{"formula": "reconstructed amorphous SiO2 with OH, plus 1.4 HCl per nm²", "case": "recoil ejection of H2O from the surface, kick along the outward normal to the group H2O as a whole, which has no covalent bonds to the surface and whose O lies 2.30 Å below the highest atom, 1.45 nm² cell at 0 K, one trajectory after a recoil of 1.096 eV", "xc": "r²SCAN molecular dynamics", "remark": "may be off, as the trajectory didn't conserve energy well; a learned potential made the glass", "pull-back force on H2O at 16.3 fs [eV/Å]": 0.19, "pull-back force on H2O at 31.3 fs [eV/Å]": 0.04, "pull-back force on H2O at 47.8 fs [eV/Å]": 0.26, "pull-back force on H2O at 65.09 fs [eV/Å]": 0.30, "pull-back force on H2O at 83.91 fs [eV/Å]": 0.29, "pull-back force on H2O at 104.91 fs [eV/Å]": 0.19}